Calculated properties

uncovered (110) face of molybdenum, band of the C-H stretch of CH3 bonded to N (the higher in wavenumber of 2 such; 2 modes per cell) at the reacting site before the step NMe2* → MeN=CH2* + H* (earlier: NMe2 is adsorbed alone), simulation cell of 1.1 nm² by GGA-PBEsol (remark: such values missed their lab check in r2SCAN+rVV10) -> intensity-weighted average harmonic wavenumber 2909 cm^-1
amorphous InGaZnO$_{4}$ surface model (OH coverage = 6.9 nm⁻²), band of the Ga-O stretch of O bonded to Ga and Mo (mixed with the Mo-O stretch of O bonded to Ga and Mo; the higher in wavenumber of 2 such; one mode per cell) at the reacting site after the step O-H* + O-MoO2Cl* → (O)2MoO2* + HCl (earlier: MoO2Cl2 binds at O-H and loses Cl as HCl), simulation cell of 1.2 nm² by r2SCAN+rVV10 (remark: such values missed their lab check in r2SCAN+rVV10; one small patch, and a learned potential made the glass; the product may have lower forms) -> harmonic vibrational frequency 532 cm^-1, harmonic frequency with H replaced by D 531 cm^-1
α-cristobalite SiO$_{2}$(101) slab bearing 4.9 single silanols (≡Si-OH) per square nanometer of surface, gain peak (mostly the Si-O stretch of O bonded to Al and Si) in the infrared difference spectrum (after less before, reacting groups only, field normal to the surface, 20 cm-1 line width) of the step O-SiMe3* + AlMe3 → O-AlMe2* + SiMe4 (earlier: SiMe3(NMe2) binds at O-H and loses NMe2 as HNMe2), simulation cell of 1.6 nm² by r2SCAN+rVV10 (remark: such values missed their lab check in r2SCAN+rVV10; the product may have lower forms) -> harmonic vibrational frequency 1105 cm^-1
Si(100)-(2×1)-H phase with all dimers doubly occupied as H–Si–Si–H, band of the C-H stretch of CH2 bonded to C and N (the 2nd highest in wavenumber of 4 such; 3 modes per cell) at the reacting site after the step Si-H* + Hf(NEt2)4 → Si-Hf(NEt2)3* + HNEt2, simulation cell of 1.2 nm² by rev-vdW-DF2 (remark: the product may have lower forms) -> intensity-weighted average harmonic wavenumber 2862 cm^-1
aminated monoclinic HfO2(001), with 3.8 bridging NH2 and 3.8 bridging OH per nm², gain peak (mostly the scissor of NH2 bonded to two Hf) in the infrared difference spectrum (after less before, reacting groups only, field normal to the surface, 20 cm-1 line width) of the step N-H* + HfCl4 → N-HfCl3* + HCl, 1.1 nm² cell by r2SCAN+rVV10 (remark: such values missed their lab check in r2SCAN+rVV10; the product may have lower forms) -> harmonic vibrational frequency 1579 cm^-1
β-Si$_{3}$N$_{4}$(0001) with surface densities of 6.0 nm⁻² for NH$_{2}$ and 6.0 nm⁻² for NH, band of the Si-N stretch of NH2 bonded to Si (mixed with the motion of the slab's own bonds; one mode per cell) at the reacting site before the step N-H* + SiHCl3 → N-SiHCl2* + HCl, simulation cell of 1.5 nm² by rev-vdW-DF2 (remark: such values missed their lab check in r2SCAN+rVV10) -> harmonic vibrational frequency 815 cm^-1
Ru(0001) surface with a (2×2) overlayer of O in hcp hollows at 0.25 ML coverage, band of the antisymmetric deformation of CH3 bonded to C (mixed with the umbrella of CH3 bonded to C; the lower in wavenumber of 2 such; one mode per cell) at the reacting site after the step ZnEt2 → ZnEt* + Et*, simulation cell of 1.0 nm² by r2SCAN+rVV10 (remark: such values missed their lab check in r2SCAN+rVV10; the product may have lower forms) -> harmonic vibrational frequency 1360 cm^-1
clean (2 × 1) Ge(001) surface, gain peak (mostly the scissor of PH2 bonded to Ge) in the infrared difference spectrum (after less before, reacting groups only, field normal to the surface, 20 cm-1 line width) of the step PH3(g) → PH2* + H* (at the two atoms of one dimer (bare Ge and bare Ge)), simulation cell of 2.6 nm² by r2SCAN+rVV10 (remark: the product may have lower forms) -> harmonic vibrational frequency 1082 cm^-1
wurtzite AlN (space group P63mc), C on N's site next to C on N's site, charge +3, Cs symmetry, local vibrational mode: the only one, mainly a stretch of C-C by HSE06 at r2SCAN's lattice -> harmonic frequency 1501 cm^-1
hexagonal La$_{2}$O$_{3}$, Si-Ge pair (SiLa–GeLa), charge 0, C1 but nearly Cs symmetry, local vibrational mode: the 2nd highest of 4 found about its light atoms by RPBE at r2SCAN's lattice (remark: its lab check passed, but had no case like this) -> harmonic frequency 818 cm^-1
GaN, vacancy-Be pair (VN–BeGa), charge +2, Cs symmetry, local vibrational mode: the 3rd highest of 5, in a phonon gap by RPBE at r2SCAN's lattice (remark: its lab check passed, but had no case like this) -> harmonic frequency 456 cm^-1
β-Ga$_{2}$O$_{3}$ (space group C2/m), Si-Li pair (SiGa–LiGa), charge -1, at a 4-fold site of Ga and a 6-fold site of Ga, C1 symmetry, local vibrational mode: the 2nd highest of 4, mainly a stretch of O-Si by RPBE at r2SCAN's lattice (remark: its lab check passed, but had no case like this) -> harmonic frequency 860 cm^-1
bare W(110), band of the Mo-C stretch of C bonded to Mo and O (mixed with the skeletal bend at C bonded to Mo and O; 2 modes per cell) at the reacting site after the step Mo(CO)6 → Mo(CO)5* + CO*, 1.1 nm² cell by rev-vdW-DF2 (remark: such values missed their lab check in r2SCAN+rVV10; the product may have lower forms) -> intensity-weighted average harmonic wavenumber 414 cm^-1
hydroxylated alpha-Al$_{2}$O$_{3}$ (0001) carrying 15.3 × 10¹⁴ bridging OH/cm², band of the C-C stretch of CH bonded to two C and Hf (mixed with the bend of CH bonded to two C and Hf; C-C stretch of CH3 bonded to C; the 4th highest in wavenumber of 4 such; one mode per cell) at the reacting site after the step O-H* + Hf(MeCp)2Me(OMe) → O-Hf(MeCp)2(OMe)* + CH4, simulation cell of 1.4 nm² by GGA-PBEsol (remark: such values missed their lab check in r2SCAN+rVV10; the product may have lower forms) -> harmonic vibrational frequency 1254 cm^-1
uncovered (111) face of iridium, band of the wag of CH2 bonded to C and Ir (mixed with the rock of CH3 bonded to C; 2 modes per cell) at the reacting site after the step ZnEt* → Zn* + Et* (earlier: ZnEt2 dissociates at its bond to Et), simulation cell of 1.0 nm² by GGA-PBEsol (remark: such values missed their lab check in r2SCAN+rVV10; the product may have lower forms) -> intensity-weighted average harmonic wavenumber 1100 cm^-1
hydroxylated monoclinic ZrO2(-111), with 4.5 bridging OH per nm², band of the Hf-O stretch of O bonded to Hf and three Zr (mixed with the Zr-O stretch of O bonded to Hf and three Zr; Zr-O stretch of O bonded to Hf and Zr; one mode per cell) at the reacting site before the step O-HfCl3* + H2O → O-HfCl2(OH)* + HCl (earlier: HfCl4 binds at O-H and loses Cl as HCl), 1.3 nm² cell by GGA-PBEsol (remark: such values missed their lab check in r2SCAN+rVV10; less sure, as it couples to atoms that were held) -> harmonic vibrational frequency 521 cm^-1